First-principles data

baddeleyite-type hafnia, niobium replacing hafnium next to carbon replacing oxygen, charge -2, spin 1/2, on the O site with 4 Hf at a mean 2.20 Å, about C1 symmetry, nucleus: Nb with 1 C at 1.99 Å and 6 O at 2.10 to 2.36 Å, part of the defect and with the most spin
functional: PBEsol on HSE06 geometries
remark: transition-metal guests' couplings missed their lab check; much of the isotropic part may be the PAW potential's error; the PAW potential put a test molecule's isotropic part far off; the orbital term is left out, and may be large
isotropic ⁹³Nb hyperfine coupling a: -164 MHz